{"compound": "aqueous cleavage of the Si-Sb bond of SiH2(OH)-SbH2 (a cluster model of antimony-doped silicon) by water (helped by NH3)", "system": "3 added explicit waters, c(etchant) = 1 mol/L, along the associative path", "method": "ωB97M-V/SMD//B3LYP-D4", "remark": "this method missed its lab check", "ΔE_elec of the reactant complex vs. separated reactants [kJ/mol]": -43.1, "ΔE_elec of TS1 (Si–O formation, H transfer) vs. separated reactants [kJ/mol]": -5.2, "first-intermediate (adduct) electronic energy relative to the free reactants [kJ/mol]": -21.8, "Eel(TS2, Si–Sb cleavage) − Eel(separated reactants) [kJ/mol]": -16.2, "electronic energy change from the isolated reactants to the second intermediate (bond cleaved, center bearing a new group) [kJ/mol]": -74.2, "electronic energy change from the separated reactants to transition state 3 (hydrogen transfer) [kJ/mol]": -33.9}
{"compound": "the aqueous cleavage of the Si-O bond of Si(OH)3-OC(O)CH3 (a cluster model of deposited SiO2) by HF", "system": "3 further explicit waters, etchant at 1 mol/L, associative path", "method": "ωB97M-V/SMD//B3LYP-D4", "remark": "this method missed its lab check", "ΔE_elec of the reactant complex vs. separated reactants [kJ/mol]": -37.0, "ΔE_elec of TS1 (Si–F formation, 2 H transfers) vs. separated reactants [kJ/mol]": -17.3, "first-intermediate (adduct) electronic energy relative to the free reactants [kJ/mol]": -64.1, "second-step (H transfer) transition-state electronic energy relative to the reactants at infinite separation [kJ/mol]": -48.6, "electronic energy of the second intermediate (adduct) relative to the isolated reactants [kJ/mol]": -48.9, "electronic energy at the third saddle point (breaking Si···O bond, transfer of H) with the separated reactants taken as zero [kJ/mol]": -46.1}
{"compound": "oxalic acid cleavage of the Al-N bond in Al(OH)2(H2O)-NHAl(OH)2(H2O), a cluster model of AlN, in aqueous solution", "system": "3 extra explicit H2O, [etchant] = 1 M, incoming ligand coordinates to the metal first", "method": "ωB97M-V/SMD//B3LYP-D4", "remark": "this method missed its lab check; includes the metal's uptake of water; the metal may hold too few waters; forms with a further bridge, which can be much lower, were left out", "ΔE_elec of the reactant complex vs. separated reactants [kJ/mol]": -127.8, "electronic energy of TS1 (Al–O bond formation) relative to the isolated reactants [kJ/mol]": -109.7, "ΔEel(INT1, bond intact, new non-aqua ligand on the metal) vs. separated reactants [kJ/mol]": -149.3, "electronic energy of the second reaction intermediate referenced to the free reactants (before bond cleavage, metal bearing a new non-water ligand) [kJ/mol]": -193.7, "E_elec(TS3, Al–N cleavage) − ΣE_elec(isolated reactants) [kJ/mol]": -107.4, "electronic energy ΔE of the product complex referenced to the free reactants [kJ/mol]": -227.7}
{"compound": "aqueous cleavage of the Ge-Ge bond of Ge(OH)2-Ge on an edge of a ten-atom cage cut from germanium and capped with H, as on a (100) face (a cluster model of germanium) by F⁻", "system": "3 added explicit waters, c(etchant) = 1 mol/L, along the associative path", "method": "ωB97M-V/SMD//B3LYP-D4", "remark": "this method missed its lab check", "ΔE_elec of the reactant complex vs. separated reactants [kJ/mol]": -55.9, "electronic energy of TS1 (Ge–F bond formation) relative to the isolated reactants [kJ/mol]": -10.0, "first-intermediate (adduct) electronic energy relative to the free reactants [kJ/mol]": -34.9, "relative electronic energy of TS2 (Ge–Ge scission, separated reactants = 0) [kJ/mol]": 22.7, "electronic energy change from the isolated reactants to the second intermediate (bond cleaved, center bearing a new group) [kJ/mol]": 21.8, "electronic energy change from the separated reactants to transition state 3 (hydrogen transfer) [kJ/mol]": 62.2}